Relaxed structures from a DFT study of an ordered monolayer of the silanetriol C4H12O3Si (O-H* + R-Si(OH)3 → O-Si(OH)2R* + H2O, R = butyl) on 4H-SiC(0001), with one OH on each top Si atom

They can include metastable forms, forms that only their symmetry keeps from distorting, and reference structures, such as a clean host or a free molecule. Many lattices were held, and may come from another functional. Learned potentials proposed many of the starting structures, and made any amorphous part.

A slab (28 C, 30 H, 9 O and 22 Si atoms), relaxed in rev-vdW-DF2 with the first 15 atoms held:
89
Lattice="-5.3259 -6.1498 0 2.663 -4.6124 0 0 0 42" pbc="T T F"
H -2.663 -7.687 1
H 0 -6.149 1
H -2.663 -4.612 1
H 0 -3.075 1
H 0 0 1
C -2.663 -7.687 2.098
C 0 -6.15 2.098
C -2.663 -4.612 2.098
C 0 -3.075 2.098
C 0 0 2.098
Si -1.775 -9.225 2.729
Si -1.775 -6.15 2.729
Si 0.888 -4.612 2.729
Si -1.775 -3.075 2.729
Si 0.888 -1.538 2.729
C -1.776 -9.225 4.624
C -4.437 -7.688 4.626
C -1.776 -6.147 4.624
C 0.888 -4.613 4.628
C -1.776 -3.076 4.623
Si -2.659 -7.686 5.258
Si -5.324 -6.151 5.263
Si -0.001 -6.154 5.257
Si -2.666 -4.61 5.261
Si -0.001 -3.074 5.261
C -2.655 -7.687 7.147
C -0.005 -6.156 7.143
C -5.321 -6.15 7.159
C -2.668 -4.608 7.154
C -0.004 -3.073 7.154
Si -3.548 -9.215 7.781
Si -0.889 -7.682 7.815
Si -3.533 -6.156 7.794
Si -0.89 -4.624 7.779
Si -0.904 -1.533 7.792
C -3.548 -9.219 9.673
C -0.89 -7.68 9.737
C -3.519 -6.164 9.697
C -0.892 -4.631 9.657
C -0.912 -1.53 9.701
Si -5.311 -6.153 10.224
Si -0.014 -3.091 10.243
Si -2.646 -4.609 10.3
Si -2.662 -7.719 10.386
Si -0.022 -6.132 10.392
O -0.188 -3.276 11.839
O -5.144 -6.174 11.88
O -2.656 -7.89 12.046
O -2.708 -4.668 11.97
O -0.14 -6.102 12.053
H -4.391 -5.621 12.196
H -2.237 -3.962 12.507
H 0.292 -2.775 12.559
H 2.11 -4.913 13.119
H -2.954 -5.626 13.342
Si -3.045 -7.824 13.668
Si 0.26 -6.053 13.665
O 1.497 -4.993 13.918
O -1.849 -2.986 13.938
O 0.872 -2.529 13.943
O -3.386 -6.261 13.966
H 1.114 -3.522 14.08
H -0.875 -2.921 14.09
H -2.03 -9.646 14.907
C -2.014 -8.556 15.036
H -0.953 -8.28 15.051
C -0.741 -5.573 15.18
H -0.856 -4.481 15.189
H -1.754 -5.964 15.27
H 1.158 -5.681 16.284
H -3.759 -8.493 16.36
C -2.682 -8.241 16.395
C 0.099 -5.972 16.417
H 0.097 -7.07 16.537
H -2.637 -7.162 16.626
H -2.139 -10.112 17.331
C -2.039 -9.03 17.541
H -3.615 -4.212 17.564
H -0.361 -4.221 17.602
C -0.423 -5.322 17.702
H -1.496 -5.558 17.827
H 1.429 -5.546 18.835
C -2.659 -8.697 18.898
C 0.356 -5.781 18.936
H 1.585 -2.762 18.901
H -2.532 -7.628 19.138
H 0.266 -6.872 19.074
H -2.2 -9.281 19.711
H -0.01 -5.294 19.854

A slab (28 C, 30 H, 9 O and 22 Si atoms), relaxed in rev-vdW-DF2 with the first 15 atoms held:
89
Lattice="-5.3259 -6.1498 0 2.663 -4.6124 0 0 0 42" pbc="T T F"
H -2.663 -7.687 1
H 0 -6.149 1
H -2.663 -4.612 1
H 0 -3.075 1
H 0 0 1
C -2.663 -7.687 2.098
C 0 -6.15 2.098
C -2.663 -4.612 2.098
C 0 -3.075 2.098
C 0 0 2.098
Si -1.775 -9.225 2.729
Si -1.775 -6.15 2.729
Si 0.888 -4.612 2.729
Si -1.775 -3.075 2.729
Si 0.888 -1.538 2.729
C -1.776 -9.225 4.624
C -4.439 -7.684 4.625
C -1.777 -6.152 4.626
C 0.889 -4.614 4.623
C -1.773 -3.077 4.625
Si -2.664 -10.757 5.266
Si -2.665 -7.691 5.26
Si 0 -6.151 5.257
Si -2.664 -4.613 5.26
Si 0.007 -3.075 5.256
C 0 -6.15 7.145
C 0.012 -3.075 7.142
C -2.664 -10.756 7.164
C -2.667 -7.694 7.151
C -2.667 -4.613 7.152
Si -3.553 -9.218 7.828
Si -0.898 -7.683 7.787
Si -3.546 -6.162 7.792
Si -0.884 -4.602 7.775
Si -0.881 -1.548 7.776
C -0.898 -7.679 9.686
C -3.539 -6.172 9.687
C -0.883 -4.599 9.661
C -0.875 -1.556 9.655
C -3.551 -9.219 9.775
Si 0.013 -6.134 10.244
Si -2.664 -4.613 10.248
Si 0.015 -0.032 10.28
Si -2.643 -7.676 10.402
Si -0.024 -3.08 10.369
O 0.092 -5.893 11.861
O -2.827 -4.55 11.867
O 0.096 -0.182 11.932
O -0.141 -3.057 12.037
O -2.594 -7.596 12.088
H 1.911 -5.065 12.37
H 0.007 -6.62 12.543
H -2.15 -4.84 12.532
H -4.504 -5.454 13.068
Si -2.041 -7.901 13.607
Si -0.144 -3.522 13.614
O -0.495 -7.305 13.821
O -1.898 -9.514 13.916
O -1.364 -4.65 13.933
O 1.15 -4.384 14.061
H -2.585 -3.438 14.142
H -0.982 -5.514 14.217
H 2.042 -3.946 14.208
H -1.486 -1.812 14.781
H 0.164 -1.353 14.774
C -0.484 -2.225 14.896
H -3.411 -6.298 15.012
C -2.839 -7.223 15.165
H -3.543 -7.987 15.512
H -1.094 -6.234 16.087
C -1.834 -7.019 16.321
C -0.359 -2.795 16.321
H -1.042 -3.659 16.444
H -1.246 -7.944 16.488
H 0.655 -3.202 16.508
H 0.931 -6.011 17.224
H -0.058 -0.853 17.225
H -3.153 -5.728 17.438
C -0.695 -1.743 17.381
C -2.552 -6.641 17.62
H -3.275 -7.434 17.875
H -0.901 -5.595 18.598
C -1.608 -6.416 18.799
C -0.529 -2.264 18.808
H -1.014 -7.321 19.006
H -1.203 -3.115 18.998
H 0.501 -2.618 18.985
H -0.752 -1.488 19.557
H -2.164 -6.163 19.715

A slab (28 C, 30 H, 9 O and 22 Si atoms), relaxed in rev-vdW-DF2 with the first 15 atoms held:
89
Lattice="-5.3259 -6.1498 0 2.663 -4.6124 0 0 0 42" pbc="T T F"
H -2.663 -7.687 1
H 0 -6.149 1
H -2.663 -4.612 1
H 0 -3.075 1
H 0 0 1
C -2.663 -7.687 2.098
C 0 -6.15 2.098
C -2.663 -4.612 2.098
C 0 -3.075 2.098
C 0 0 2.098
Si -1.775 -9.225 2.729
Si -1.775 -6.15 2.729
Si 0.888 -4.612 2.729
Si -1.775 -3.075 2.729
Si 0.888 -1.538 2.729
C -1.775 -9.226 4.624
C -4.437 -7.687 4.627
C -1.776 -6.148 4.625
C 0.887 -4.614 4.626
C -1.775 -3.076 4.622
Si -2.658 -7.688 5.259
Si 0 -6.155 5.256
Si -2.665 -4.609 5.263
Si 2.662 -4.612 5.262
Si -0.001 -3.075 5.26
C -2.653 -7.687 7.148
C 0 -6.16 7.143
C -2.666 -4.607 7.157
C 2.662 -4.61 7.155
C -0.003 -3.075 7.152
Si -3.551 -9.212 7.787
Si -0.886 -7.679 7.822
Si -3.543 -6.157 7.782
Si -0.883 -4.631 7.777
Si -0.898 -1.535 7.792
C -3.558 -9.208 9.688
C -3.539 -6.165 9.667
C -0.881 -4.649 9.656
C -0.898 -1.535 9.696
C -0.884 -7.679 9.758
Si -0.023 -3.099 10.232
Si -5.316 -6.139 10.261
Si -2.65 -4.637 10.27
Si -2.67 -7.686 10.364
Si 0.018 -6.138 10.421
O -2.557 -10.546 11.864
O -2.409 -4.665 11.906
O -0.207 -3.228 11.883
O -2.679 -7.645 12.037
O 0.09 -6.059 12.095
H -1.025 -3.759 12.142
H -3.163 -4.778 12.541
H -0.112 -0.455 12.595
H 0.756 -3.293 12.956
Si -2.78 -8.229 13.563
Si 0.547 -6.125 13.706
O 1.237 -3.015 13.818
O -0.493 -1.138 13.825
O -1.472 -9.222 13.902
H 0.101 -1.946 13.954
H -4.432 -5.512 14.148
O -2.12 -3.044 14.249
H -2.864 -3.689 14.258
H -2.533 -6.034 14.768
H -0.488 -4.076 14.752
C -2.896 -7.04 14.996
C -0.188 -5.073 15.063
H -3.978 -6.945 15.201
H -1.098 -5.543 15.442
H 1.765 -4.607 15.936
H -1.151 -7.539 16.21
C -2.251 -7.556 16.298
C 0.776 -4.969 16.263
H -2.525 -8.614 16.468
H 0.945 -5.971 16.706
H 0.194 -2.995 16.902
H -2.595 -5.649 17.259
C 0.239 -4.014 17.333
C -2.683 -6.723 17.51
H -0.804 -4.278 17.586
H -3.757 -6.901 17.707
H 2.15 -3.804 18.366
H -0.791 -6.799 18.585
C 1.092 -4.012 18.601
C -1.857 -7.024 18.759
H -1.93 -8.087 19.041
H 1.057 -4.994 19.103
H 0.753 -3.253 19.323
H -2.19 -6.425 19.621

A slab (16 C, 16 H, 5 O and 13 Si atoms), relaxed in rev-vdW-DF2 with the first 9 atoms held:
50
Lattice="-2.663 -4.6124 0 2.663 -4.6124 0 0 0 42" pbc="T T F"
H 0 -6.149 1
H 0 -3.075 1
H 0 0 1
C 0 -6.15 2.098
C 0 -3.075 2.098
C 0 0 2.098
Si 0.888 -4.612 2.729
Si -1.775 -3.075 2.729
Si 0.888 -1.538 2.729
C 0.887 -4.613 4.624
C -1.775 -3.074 4.626
C 0.888 -1.538 4.625
Si -0.001 -6.15 5.262
Si 2.663 -4.612 5.258
Si 0.001 -3.076 5.261
C 2.662 -4.612 7.147
C -0.001 -6.149 7.155
C 0.003 -3.077 7.153
Si -0.884 -7.691 7.797
Si -0.894 -4.61 7.793
Si -0.884 -1.537 7.787
C -0.882 -7.695 9.706
C -0.901 -4.61 9.693
C -0.884 -1.541 9.679
Si 0.002 -6.149 10.284
Si 2.652 -4.629 10.344
Si -0.003 -3.078 10.295
O -0.016 -6.108 11.947
O 2.554 -4.708 11.984
O -0.032 -3.22 11.957
H 0.129 -5.18 12.254
H 0.481 -2.591 12.541
H -1.301 -3.071 13.299
Si 0.032 -0.169 13.636
H -0.892 -6.305 13.908
O 0.799 -1.608 13.989
O -1.81 -3.425 14.065
H 0.352 -4.236 14.265
H 0.83 -5.896 14.733
C 1.166 -4.847 14.679
C 1.443 -4.348 16.114
H 1.852 -3.322 16.08
H -0.599 -3.751 16.458
H 2.218 -4.978 16.593
H -0.222 -5.38 17.038
C 0.175 -4.348 16.972
H 0.778 -2.748 18.324
C 0.417 -3.79 18.374
H 1.178 -4.379 18.913
H -0.504 -3.797 18.978

A slab (16 C, 16 H, 5 O and 13 Si atoms), relaxed in rev-vdW-DF2 with the first 9 atoms held:
50
Lattice="-2.663 -4.6124 0 2.663 -4.6124 0 0 0 42" pbc="T T F"
H 0 -6.149 1
H 0 -3.075 1
H 0 0 1
C 0 -6.15 2.098
C 0 -3.075 2.098
C 0 0 2.098
Si 0.888 -4.612 2.729
Si -1.775 -3.075 2.729
Si 0.888 -1.538 2.729
C 0.887 -4.613 4.626
C -1.774 -3.074 4.625
C 0.887 -1.537 4.625
Si -0.002 -6.151 5.26
Si -2.662 -4.61 5.258
Si 0.002 -3.076 5.261
C 0.001 -9.222 7.147
C -0.003 -6.151 7.152
C 0.002 -3.076 7.155
Si 1.775 -6.145 7.781
Si -0.891 -4.613 7.793
Si 1.778 -3.079 7.801
C -0.883 -7.691 9.717
C 1.772 -6.138 9.665
C -0.892 -4.607 9.697
Si 0.003 -6.137 10.296
Si -0.006 -3.056 10.287
Si 0 -0.012 10.341
O -0.056 -2.968 11.949
O 0.108 -6.189 11.96
O 0.004 -0.106 11.982
H -0.804 -2.383 12.227
H -0.193 -5.44 12.553
H -0.637 -7.221 13.291
Si -2.5 -4.622 13.631
H -0.317 -3.859 13.829
O -0.863 -4.663 13.956
O -0.594 -7.84 14.057
H 1.215 -6.403 14.266
C -0.53 -1.359 14.691
H 0.227 -2.157 14.772
H 1.055 -4.647 16.046
C 1.79 -5.468 16.111
H 0.361 -7.043 16.45
H 0.029 -0.433 16.596
C 1.213 -6.586 16.984
H -0.692 -2.771 17.103
H -0.035 -5.324 18.247
C 0.755 -6.086 18.353
H 1.588 -5.626 18.911
H 0.35 -6.905 18.968

A slab (16 C, 16 H, 5 O and 13 Si atoms), relaxed in rev-vdW-DF2 with the first 9 atoms held:
50
Lattice="-2.663 -4.6124 0 2.663 -4.6124 0 0 0 42" pbc="T T F"
H 0 -6.149 1
H 0 -3.075 1
H 0 0 1
C 0 -6.15 2.098
C 0 -3.075 2.098
C 0 0 2.098
Si 0.888 -4.612 2.729
Si -1.775 -3.075 2.729
Si 0.888 -1.538 2.729
C 0.887 -4.613 4.626
C -1.774 -3.075 4.624
C 0.888 -1.538 4.625
Si 0 -6.152 5.26
Si -2.663 -4.611 5.257
Si 0.001 -3.074 5.261
C -2.662 -4.611 7.147
C 0.001 -6.153 7.153
C 0.001 -3.074 7.155
Si 1.778 -6.143 7.791
Si -0.889 -4.616 7.787
Si 1.776 -3.08 7.797
C -0.886 -4.617 9.679
C 1.779 -3.083 9.708
C -0.88 -1.525 9.691
Si 0.008 -6.148 10.293
Si -2.643 -4.61 10.345
Si -0.001 -3.077 10.285
O -0.055 -3.045 11.949
O 0.161 -6.195 11.952
O -2.536 -4.554 11.985
H -0.938 -2.695 12.23
H -0.633 -6.303 12.557
H 0.672 -5.076 13.328
Si -2.511 -4.748 13.635
H 0.603 -2.401 13.746
O -1.639 -6.145 13.924
O 1.238 -4.814 14.09
H 0.849 -7.073 14.271
C -1.694 -3.466 14.696
H -0.616 -3.693 14.756
C 0.388 -8.049 16.13
H -0.698 -7.851 16.088
H 0.212 -0.97 16.423
H 0.835 -7.187 16.662
C -2.014 -4.708 16.941
H -0.924 -4.897 16.98
H 1.643 -4.509 18.33
C -2.585 -4.623 18.355
H 0.489 -8.368 18.899
H 0.308 -0.915 18.94

A slab (12 C, 6 H, 3 O and 12 Si atoms), relaxed in rev-vdW-DF2 with the first 9 atoms held:
33
Lattice="-2.663 -4.6124 0 2.663 -4.6124 0 0 0 42" pbc="T T F"
H 0 -6.149 1
H 0 -3.075 1
H 0 0 1
C 0 -6.15 2.098
C 0 -3.075 2.098
C 0 0 2.098
Si 0.888 -4.612 2.729
Si -1.775 -3.075 2.729
Si 0.888 -1.538 2.729
C 0.888 -4.612 4.625
C -1.775 -3.075 4.625
C 0.888 -1.538 4.625
Si 0 -6.15 5.26
Si 0 -3.075 5.26
Si 0 0 5.26
C 0 -6.15 7.151
C 0 -3.075 7.151
C 0 0 7.151
Si -0.887 -7.687 7.792
Si -0.888 -4.612 7.791
Si -0.888 -1.538 7.791
C -0.891 -7.68 9.692
C 1.771 -6.143 9.691
C -0.893 -4.605 9.692
Si -0.007 -6.137 10.311
Si 2.656 -4.602 10.309
Si -0.006 -3.064 10.307
O 0.002 -6.15 11.977
O 0.017 -3.106 11.977
O 0.008 -0.018 11.977
H -0.404 -5.36 12.392
H 2.153 -3.915 12.401
H -0.376 -2.321 12.411

A slab (36 C, 34 H, 11 O and 30 Si atoms), relaxed in rev-vdW-DF2 with the first 21 atoms held:
111
Lattice="-7.9889 -7.6873 0 2.663 -4.6124 0 0 0 42" pbc="T T F"
H -5.326 -9.224 1
H -2.663 -7.687 1
H -5.326 -6.15 1
H 0 -6.149 1
H -2.663 -4.612 1
H 0 -3.075 1
H 0 0 1
C -5.326 -9.225 2.098
C -2.663 -7.687 2.098
C -5.326 -6.15 2.098
C 0 -6.15 2.098
C -2.663 -4.612 2.098
C 0 -3.075 2.098
C 0 0 2.098
Si -4.438 -10.762 2.729
Si -4.438 -7.687 2.729
Si -1.775 -6.15 2.729
Si -4.438 -4.612 2.729
Si 0.888 -4.612 2.729
Si -1.775 -3.075 2.729
Si 0.888 -1.538 2.729
C -4.437 -10.761 4.625
C -4.437 -7.685 4.626
C -1.777 -6.15 4.627
C -4.439 -4.612 4.628
C 0.889 -4.614 4.623
C -1.778 -3.076 4.625
C 0.89 -1.54 4.623
Si -5.323 -9.221 5.259
Si -7.986 -7.69 5.255
Si -2.663 -7.688 5.265
Si -5.326 -6.148 5.263
Si -0.001 -6.149 5.258
Si -2.664 -4.613 5.265
Si -0.002 -3.078 5.254
C -7.984 -7.691 7.143
C -0.001 -6.147 7.148
C -0.004 -3.079 7.141
C -5.323 -9.22 7.151
C -2.663 -7.689 7.16
C -5.326 -6.148 7.157
C -2.665 -4.612 7.16
Si -3.55 -9.227 7.807
Si -6.211 -7.682 7.797
Si -0.885 -7.679 7.796
Si -3.553 -6.153 7.8
Si -0.888 -4.614 7.797
Si 1.775 -3.077 7.763
Si -0.889 -1.541 7.78
C 1.777 -3.081 9.638
C -3.549 -9.229 9.722
C -6.206 -7.681 9.708
C -0.878 -7.672 9.693
C -3.551 -6.154 9.698
C -0.884 -4.612 9.714
C -0.885 -1.543 9.674
Si -5.334 -9.242 10.288
Si -2.65 -7.685 10.312
Si 0.019 -6.141 10.342
Si -2.664 -4.61 10.293
Si 0.019 -3.068 10.281
Si 0 0.001 10.27
Si -5.314 -6.151 10.368
O 2.588 -4.601 11.94
O 0.29 -3.05 11.931
O -5.429 -9.327 11.95
O -2.471 -7.757 11.962
O -5.225 -6.122 12.005
O 0.104 -6.044 11.979
O -2.726 -4.575 11.962
H -6.294 -9.745 12.217
H -3.632 -4.268 12.233
H 1.697 -4.266 12.213
H -3.252 -7.863 12.61
H -0.43 -2.998 12.647
H -7.284 -7.097 13.338
H -4.75 -8.652 13.39
H -1.919 -6.768 13.4
H -1.924 -3.853 13.358
Si -5.21 -6.47 13.639
Si 0.203 -6.287 13.622
O -4.292 -7.867 13.791
O -1.522 -3.055 13.792
O -6.76 -6.721 14.09
O -1.342 -6.469 14.137
H 0.971 -4.002 14.233
H -3.362 -5.046 14.296
H -2.246 -8.87 14.676
C -4.367 -5.217 14.711
C 1.025 -5.005 14.686
H -0.566 -0.639 14.779
H -0.679 -4.658 15.994
C 0.384 -4.936 16.092
H -3.654 -6.624 16.218
C -4.185 -5.655 16.181
H 0.049 -7.068 16.33
H -6.153 -6.501 16.535
H -3.516 -4.923 16.672
H 0.872 -4.118 16.655
H -3.36 -9.394 16.907
C 0.498 -6.232 16.898
C -5.484 -5.745 16.984
H -1.098 -1.878 17.03
H -1.268 -5.919 18.133
C -0.193 -6.129 18.257
H -4.709 -7.053 18.548
C -5.228 -6.084 18.452
H -0.097 -7.064 18.831
H -4.594 -5.319 18.931
H 0.239 -5.316 18.862
H -6.166 -6.149 19.023

A slab (36 C, 34 H, 11 O and 30 Si atoms), relaxed in rev-vdW-DF2 with the first 21 atoms held:
111
Lattice="-7.9889 -7.6873 0 2.663 -4.6124 0 0 0 42" pbc="T T F"
H -5.326 -9.224 1
H -2.663 -7.687 1
H -5.326 -6.15 1
H 0 -6.149 1
H -2.663 -4.612 1
H 0 -3.075 1
H 0 0 1
C -5.326 -9.225 2.098
C -2.663 -7.687 2.098
C -5.326 -6.15 2.098
C 0 -6.15 2.098
C -2.663 -4.612 2.098
C 0 -3.075 2.098
C 0 0 2.098
Si -4.438 -10.762 2.729
Si -4.438 -7.687 2.729
Si -1.775 -6.15 2.729
Si -4.438 -4.612 2.729
Si 0.888 -4.612 2.729
Si -1.775 -3.075 2.729
Si 0.888 -1.538 2.729
C -4.437 -10.762 4.624
C -4.438 -7.686 4.625
C -1.777 -6.149 4.627
C -4.438 -4.611 4.627
C 0.889 -4.614 4.623
C -1.778 -3.074 4.626
C 0.889 -1.54 4.624
Si -5.324 -9.224 5.258
Si -7.986 -7.689 5.255
Si -2.663 -7.688 5.263
Si -5.325 -6.148 5.26
Si -0.003 -6.148 5.259
Si -2.663 -4.612 5.266
Si -0.002 -3.078 5.256
C -5.323 -9.225 7.149
C -7.983 -7.691 7.143
C -0.004 -6.145 7.15
C -0.003 -3.079 7.145
C -2.663 -7.688 7.156
C -5.325 -6.148 7.151
C -2.664 -4.61 7.162
Si -3.549 -9.228 7.799
Si -6.206 -7.684 7.79
Si -0.888 -7.678 7.797
Si -3.554 -6.153 7.796
Si -0.888 -4.611 7.804
Si 1.775 -3.08 7.77
Si -0.891 -1.54 7.777
C -3.548 -9.231 9.709
C -6.201 -7.686 9.694
C -0.884 -7.67 9.696
C -3.553 -6.154 9.693
C -0.888 -4.609 9.728
C 1.773 -3.088 9.657
C -0.891 -1.542 9.663
Si -5.329 -9.248 10.282
Si -2.657 -7.687 10.31
Si 0.016 -6.139 10.346
Si -2.672 -4.61 10.294
Si 0.008 -3.062 10.296
Si 0 -0.006 10.264
Si -5.317 -6.154 10.355
O -5.383 -9.407 11.944
O 0.201 -2.88 11.947
O -0.031 -0.058 11.933
O -2.503 -7.762 11.966
O -5.239 -6.128 11.992
O 0.087 -6.059 11.981
O -2.746 -4.583 11.962
H -6.156 -9.971 12.216
H -3.654 -4.285 12.231
H 0.021 -1 12.225
H -3.292 -7.862 12.597
H -0.496 -3.045 12.669
H -4.734 -11.558 13.327
H -4.809 -8.646 13.393
H -1.964 -6.746 13.409
H -1.988 -3.875 13.415
Si -5.266 -6.448 13.631
Si 0.165 -6.283 13.626
O -4.373 -7.854 13.804
O -1.582 -3.069 13.824
O -6.831 -6.622 14.072
O -1.384 -6.434 14.139
H 0.991 -4.023 14.147
H -3.428 -4.989 14.285
H -2.327 -8.874 14.717
C -4.418 -5.203 14.714
C 1.018 -4.998 14.656
H -0.577 -0.655 14.751
H -0.655 -4.549 15.969
C 0.399 -4.865 16.064
H -3.577 -6.602 16.157
C -4.186 -5.68 16.165
H -0.028 -6.971 16.372
H -6.069 -6.704 16.51
H 0.923 -4.051 16.599
H -3.571 -4.914 16.677
H -3.421 -9.608 16.943
C 0.472 -6.142 16.905
C -5.461 -5.91 16.978
H -1.134 -1.833 17.022
H -1.248 -5.709 18.17
C -0.181 -5.968 18.276
C -5.155 -6.28 18.428
H -4.549 -7.2 18.48
H 0.304 -5.16 18.849
H -0.117 -6.89 18.875
H -4.585 -5.48 18.93
H -6.075 -6.452 19.007

A slab (36 C, 34 H, 11 O and 30 Si atoms), relaxed in rev-vdW-DF2 with the first 21 atoms held:
111
Lattice="-7.9889 -7.6873 0 2.663 -4.6124 0 0 0 42" pbc="T T F"
H -5.326 -9.224 1
H -2.663 -7.687 1
H -5.326 -6.15 1
H 0 -6.149 1
H -2.663 -4.612 1
H 0 -3.075 1
H 0 0 1
C -5.326 -9.225 2.098
C -2.663 -7.687 2.098
C -5.326 -6.15 2.098
C 0 -6.15 2.098
C -2.663 -4.612 2.098
C 0 -3.075 2.098
C 0 0 2.098
Si -4.438 -10.762 2.729
Si -4.438 -7.687 2.729
Si -1.775 -6.15 2.729
Si -4.438 -4.612 2.729
Si 0.888 -4.612 2.729
Si -1.775 -3.075 2.729
Si 0.888 -1.538 2.729
C -4.437 -10.763 4.626
C -4.437 -7.686 4.624
C -1.774 -6.148 4.626
C -4.44 -4.611 4.626
C 0.887 -4.613 4.626
C -1.777 -3.077 4.626
C 0.888 -1.538 4.622
Si -5.325 -9.225 5.256
Si -2.662 -7.684 5.26
Si -5.324 -6.15 5.262
Si 0.001 -6.152 5.263
Si -2.666 -4.614 5.263
Si 0 -3.073 5.258
Si 0 -0.002 5.258
C -5.324 -9.224 7.143
C 0.001 -3.072 7.148
C -0.001 -0.003 7.148
C -2.66 -7.682 7.152
C -5.323 -6.15 7.156
C 0 -6.153 7.156
C -2.668 -4.616 7.156
Si -6.21 -10.762 7.785
Si -3.548 -9.217 7.782
Si -6.216 -7.691 7.785
Si -0.89 -7.691 7.801
Si -3.549 -6.155 7.809
Si -0.889 -4.609 7.781
Si -0.887 -1.537 7.799
C -6.207 -10.756 9.676
C -3.546 -9.208 9.667
C -6.22 -7.688 9.683
C -0.887 -7.691 9.708
C -3.551 -6.158 9.736
C -0.89 -4.602 9.665
C -0.887 -1.533 9.716
Si -5.327 -12.284 10.318
Si -5.318 -9.216 10.294
Si -5.348 -6.14 10.274
Si -0.007 -6.136 10.286
Si -2.648 -4.611 10.315
Si 0.015 -3.076 10.31
Si -2.653 -7.698 10.365
O -5.087 -9.248 11.927
O -5.453 -6.054 11.939
O 0.144 -3.186 11.938
O -5.267 -12.241 11.958
O -2.573 -7.727 12.014
O -0.086 -6.048 11.954
O -2.446 -4.637 11.98
H -3.59 -10.139 12.231
H -0.83 -5.44 12.216
H -5.663 -8.867 12.646
H -3.124 -5.054 12.562
H -0.34 -2.643 12.615
H -4.569 -6.384 13.167
H 0.918 -6.207 13.21
Si -0.049 -0.212 13.558
Si -2.745 -7.578 13.654
O -0.911 -1.613 13.78
O -6.442 -8.183 13.946
O -3.852 -6.366 13.884
H -3.011 -3.111 14.07
H 1.095 -3.026 14.129
O -3.337 -8.984 14.313
H -0.935 -6.084 14.363
H -2.651 -9.648 14.543
C -1.163 -7.15 14.543
C 1.94 -3.493 14.651
H -5.258 -10.414 14.756
H -6.176 -8.539 14.811
H 0.723 -4.784 15.914
C 1.466 -3.973 16.034
C -1.159 -7.396 16.062
H -1.397 -8.454 16.281
H 0.009 -2.4 16.257
H -0.13 -7.234 16.441
H -3.154 -6.669 16.502
H -1.895 -5.435 16.582
H 2.304 -4.412 16.611
C -2.116 -6.49 16.837
C 0.836 -2.837 16.846
H -6.401 -9.72 16.983
H -0.481 -4.039 18.096
C 0.315 -3.286 18.21
C -2.016 -6.691 18.349
H -2.271 -7.727 18.625
H -0.991 -6.497 18.708
H 1.118 -3.739 18.815
H -0.103 -2.443 18.783
H -2.697 -6.019 18.896
